Sr2(BH4)I3 (Pm, No. 6), wavelength: 1064 | at 1064 nm, LDA carried to HSE06's gap by Miller's rule | max. d_eff (phase-matched, λ = 1064 nm) 0.00 pm/V | phase-matched figure of merit d_eff²/n³ at 1064 nm 0.00 pm²/V² | orientationally averaged second-order non-linear coefficient d for a 1064 nm pump 1.41 pm/V | largest nonlinear optical coefficient d at 1064 nm with all waves polarised in the same direction 2.05 pm/V